Calculated properties

B3LYP-D4/C-PCM gives the first intermediate in the aqueous cleavage of the Si-O bond of Si(OSi(OH)3)2F-OSi(OH)3 (a cluster model of SiO2) by HF2⁻ (3 further explicit waters, etchant at 1 mol/L, associative path; at this point: adduct) a Si–O_LG distance (LG: leaving group) of 1.761 Å.
B3LYP-D4/C-PCM gives the intermediate in the aqueous cleavage of the Si-O bond of Si(OH)3-OSiH3 (a cluster model of SiO2) by water (helped by ethylenediamine) (3 further explicit waters, etchant at 1 mol/L, associative path; at this point: adduct) a Si–O_LG distance (LG: leaving group) of 1.809 Å.